perovskite-structured NaTaO₃ ((110)-oriented film under 0% biaxial strain, space group P1̄) was studied in r²SCAN+rVV10 (remark: not checked against measurements), where its strain energy relative to the stress-free cell equals 1.5 meV per formula unit and its mean in-plane stress (positive if tensile) equals 0.0 GPa.

the reaction CCHCHCHC* → CHCHCHC* + C* on Ir(111) precovered with 3.9 N per nm² (1.03 nm² cell) was studied in rev-vdW-DF2 (remark: this method missed its lab check on clean surfaces' barriers; the barrier may be too high, as the path starts above the reactants' lowest state; the saddle has no imaginary mode on a rigid slab; the layer rearranges into a higher form than its reference, and a lower one may exist), where its activation barrier from the adsorbed reactant equals 1.88 eV, its reverse activation barrier from the separately adsorbed products equals 0.65 eV and its energy of the transition state less that on the clean surface, both relative to the gas equals 1.07 eV.

Within r²SCAN+rVV10, a Se vacancy with added 2 F near the interface of amorphous Al2O3 on monolayer WSe2 (located in the single layer of WSe₂, 1.6 Å off interface #1) (remark: one site in one model; a metastable level in HSE06; the passivant doesn't stay bonded at the defect; includes a wider rearrangement of the stack; the same calculation in HSE06 missed its lab check) is found to have a transition level above valence band of monolayer WSe2 (-1/-2) of 1.26 eV.

the gas-phase abstraction Ir(acac)3 + H → Ir(CH3C(O)CHC(CH2)O)(acac)2 + H2 (acac: acetylacetonate) was studied in transition-state theory with Eckart tunneling on ωB97M-V//ωB97X-D3(BJ) (remark: not checked against measurements), where its log10 of the reaction probability per collision (100 °C, high-pressure limit) equals -5.7, its log10 of the reaction probability per collision (200 °C, high-pressure limit) equals -4.9, its log10 of the reaction probability per collision (300 °C, high-pressure limit) equals -4.4 and its log10 of the reaction probability per collision (400 °C, high-pressure limit) equals -4.0.

Within HSE06, wurtzite AlN co-doped with In (8.33% of cation sites) and Gd (8.33% of cation sites) (zero stress, one Al₄₀In₄Gd₄N₄₈ special quasirandom structure (SQS)) is found to have a longitudinal sound speed along c at open circuit of 8.99 km/s.

Within r2SCAN, a vacancy of O next to interstitial H in monoclinic HfO2 in P21/c (on the O site with 3 Hf neighbours at a mean 2.08 Å, net spin 1 μB at charge 0 and 0 μB at charge -1, in a metastable form at charge -1) (remark: one charge is never the lowest (negative U); from an extrapolated curve; such values missed their lab check) is found to have a relaxation energy (charge -1, from the geometry of charge 0) of 0.65 eV.

An O atom (bonded to 3 Ga and 1 Zn at 1.86 to 2.29 Å) in amorphous In-Ga-Zn-O (In:Ga:Zn = 1:3:6) (no defects, quench #5) was studied in HSE06 on r²SCAN geometries (remark: such values missed their lab check; a learned potential made the glass), where its quadrupole coupling C_Q of ¹⁷O equals 2.91 MHz.

Within r²SCAN+rVV10, the band of the skeletal bend at CH bonded to two C and three Mo (the highest in wavenumber of 5 such; one mode per cell) at the reacting site after the step Pt(MeCp)Me3 → Pt(MeCp)Me2* + Me* on clean (110) surface of molybdenum (cell area 1.1 nm²) (remark: such values missed their lab check in r2SCAN+rVV10; other bonds also changed, which the equation doesn't show; the product may have lower forms) is found to have a harmonic wavenumber of 679 cm-1.

A Cu-for-Al substitution in ordered In₀.₅Al₀.₅P in P4̄m2 (μi = μi(pure element) for every species) was studied in r²SCAN with HSE06 band edges (remark: not checked against measurements), where its formation energy with Fermi level in mid gap equals 2.42 eV and its most stable charge with Fermi level in mid gap equals -1 e.

Within r²SCAN on HSE06 geometries, a defect pair of a Cl-for-O substitution and the H interstitial in monoclinic ZrO₂ (charge +1, spin 1/2, on the O site with 3 Zr at a mean 2.09 Å, about C1 symmetry, nucleus: O with 4 Zr at 2.11 to 2.30 Å, 2.11 Å from the atom with the most spin) (remark: this charge is never the stable one; in a test radical the isotropic part was over 25% off the all-electron value) is found to have an isotropic ¹⁷O hyperfine coupling a of -3.59 MHz and an axial ¹⁷O hyperfine coupling b (A∥ = a + 2b) of -7.26 MHz.

The ligand transfer F* + Al(CH3)3 → CH3* + AlF(CH3)2, which hands CH3 to a top Zr atom (originally bonded to 6 F) on beta-ZrF₄ (1̄11) (1.80 nm² surface cell) was studied in ωB97M-V//r²SCAN+rVV10 (remark: r2SCAN+rVV10 missed its lab check on barriers; a higher saddle may lie on the way; a lower path may exist; a more strongly bound state lies off this path), where its overall barrier (largest rise from any state to a later one, desorption included) equals 1.53 eV.

the formation of SiH₂N(CH₃)₂* and H* from SiH₃N(CH₃)₂* on the Ni/Si-terminated NiSi(111) slab with CO preadsorbed at a surface density of 8.6 nm⁻² (surface cell area 1.16 nm²) was studied in r²SCAN+rVV10//rev-vdW-DF2 (remark: the same calculation in rev-vdW-DF2 missed its lab check on clean surfaces' barriers; the surface itself rearranges; the barrier may be too high, as the path starts above the reactants' lowest state; the layer rearranges into a higher form than its reference, and a lower one may exist), where its activation barrier from the adsorbed reactant equals 0.97 eV.

the reaction AlCl3* → AlCl2* + Cl* on Al/Ni-terminated NiAl(110) precovered with 3.7 (Cp) per nm² (1.64 nm² cell) was studied in harmonic transition-state theory on optB88-vdW//rev-vdW-DF2 (remark: the same calculation in rev-vdW-DF2 missed its lab check on clean surfaces' barriers; the saddle has no imaginary mode on a rigid slab; any barrier to entering the layer is left out; may be too fast, as any rise to the separated fragments isn't counted), where its log10 of the reaction probability per collision from the gas (300 °C, if the layer doesn't block it) equals -5.1.

Within DD-PBE0 on HSE06 geometries, Ca on Al's site next to a vacancy of Al in α-Al2O3 in R-3c (charge -3, spin 1/2, about C1 symmetry, nucleus: Al with 6 O at 1.79 to 1.99 Å, 1.79 Å from the atom with the most spin) (remark: the isotropic part lacks core polarization) is found to have an isotropic ²⁷Al hyperfine coupling a of -19.6 MHz and an axial ²⁷Al hyperfine coupling b (A∥ = a + 2b) of 1.56 MHz.

A Co-for-Al substitution in AlN (+1 charge state with 5 unpaired e⁻) was studied in PBEsol, where its on-site force constant of Co (softest direction) equals 17.6 eV/Å², its on-site force constant of Co (intermediate direction) equals 19.8 eV/Å² and its on-site force constant of Co (stiffest direction) equals 19.8 eV/Å².

Within optB88-vdW//rev-vdW-DF2, the reaction ZrI4(g) + 4 SiH2Cl2(g) → ZrSi2(s) + 2 SiI2(g) + 8 HCl(g) (remark: this method missed its lab check, putting depositions too far uphill) is found to have an electronic reaction energy of 9.54 eV, a reaction free energy with each gas at 1 bar (200 °C) of 6.24 eV, a reaction free energy with each gas at 1 bar (300 °C) of 5.60 eV and a reaction free energy with each gas at 1 bar (400 °C) of 4.95 eV.

Within transition-state theory on r²SCAN+rVV10, the reaction O-H* + SiMe4 → O-SiMe3* + CH4 (first ligand exchange) on α-cristobalite SiO2(101) with 4.9 single silanols per nm² (1.63 nm² cell) (remark: this method missed its lab check on barriers) is found to have a log10 of the rate of crossing the barrier in s⁻¹ (from the gas at 1 Torr, per free site, 100 °C) of -18.0, a log10 of the rate of crossing the barrier in s⁻¹ (from the gas at 1 Torr, per free site, 200 °C) of -14.0, a log10 of the rate of crossing the barrier in s⁻¹ (from the gas at 1 Torr, per free site, 300 °C) of -11.3, a log10 of the rate of crossing the barrier in s⁻¹ (from the gas at 1 Torr, per free site, 400 °C) of -9.5, a log10 of the rate constant of crossing the barrier in s⁻¹ (from the adsorbed state, 100 °C) of -12.6 and a log10 of the rate constant of crossing the barrier in s⁻¹ (from the adsorbed state, 200 °C) of -7.6.

Al on Hf's site next to Si on Hf's site in HfZrO4 in Pc (polar orthorhombic phase, Hf and Zr in alternate (001) planes, charge -1, C1 symmetry, local vibrational mode: the highest of 3) was studied in r2SCAN, where its share of the mode's kinetic energy (on an O 1.64 Å from the defect's Si) equals 0.41, its share of the mode's kinetic energy (on the defect's Si) equals 0.36, its share of the mode's kinetic energy (on an O 1.65 Å from the defect's Si) equals 0.16 and its share of the mode's kinetic energy (on an O 1.68 Å from the defect's Si) equals 0.02.

The Na interstitial in MgO (charge state +1, free-carrier scattering neglected, defect concentration 1 × 10²⁰ cm⁻³) was studied in r²SCAN + T-matrix and Boltzmann transport (remark: this method missed its lab check on dopants that give free carriers; the defect's scattering is probably a little low; may not be converged in the phonon mesh), where its lattice thermal conductivity at 300 K (with only the defect's force-constant change, as if it had no mass) equals 34.0 W/(m K).

A pair of substitutional Al and S atoms on the Ru sublattice of Ru in P6₃/mmc (96-atom host supercell) was studied in r2SCAN (remark: this method missed its lab check on indium's pairs in Cu and Ag; the interaction reaches far, so further shells and periodic images may matter), where its binding energy (of the most stable configuration found, positive if they attract) equals 0.297 eV.

An O atom (bonded to 1 In and 2 Ga; 2.69 Å from the defect) at an O vacancy holding one H (charge -1; as H on metal; the missing O was bonded to 1 In and 2 Ga; nearest metals Ga at 1.7 Å, In at 2.0 Å, Ga at 3.0 Å, Ga at 3.5 Å and Ga at 3.5 Å) in amorphous ternary oxide containing indium and gallium in a mole ratio of 1 to 1 was studied in LAK on r²SCAN geometries (remark: such values missed their lab check; a learned potential made the glass; it may ionize in a larger cell; metals trap two of the electrons, and in HSE06 such forms are almost never as stable as charge +1; includes a lasting rearrangement of the glass), where its quadrupole coupling C_Q of ¹⁷O equals 4.92 MHz.

Within harmonic transition-state theory on optB88-vdW//rev-vdW-DF2, the reaction Co(CO)₃(NO)* → Co(CO)₃* + NO* on the Co/Si termination of CoSi(100) precovered by CO at 3.4 per nm² (surface cell area 1.17 nm²) (remark: the same calculation in rev-vdW-DF2 missed its lab check on clean surfaces' barriers; the barrier may be too high, as the path starts above the reactants' lowest state; may be too fast, as any rise to the separated fragments isn't counted) is found to have a log10 of the reaction probability per collision from the gas (300 °C, if the layer doesn't block it) of 0.0.

Within PBEsol, grain boundary diffusion of Ti in bcc W along the Σ3(111)[11̄0] symmetric tilt boundary (remark: the same calculation in r2SCAN missed its lab check) is found to have a migration barrier of the pair of substitutional Ti and a vacancy on W sites (along [1-10]) of 1.72 eV, a migration barrier of the pair of substitutional Ti and a vacancy on W sites (along [11-2]) of 1.72 eV, a migration barrier of the Ti interstitial or interstitialcy (along [1-10]) of 1.71 eV and a migration barrier of the Ti interstitial or interstitialcy (along [11-2]) of 1.71 eV.

Within LDA on r²SCAN+rVV10 geometries, a free-standing wurtzite (P6_3mc) GaN(101̄0) slab with 6 cation layers (1 Y (on Ga) per 33 Å² 2×1 cell, clean faces, dopants in the first cation layer) (remark: not checked against measurements) is found to have a solution energy (taking up rock-salt YN and giving off wurtzite GaN) of 0.327 eV per Y and a change on doping in the vacuum-level step (face near the dopants minus far face) of -2.17 eV.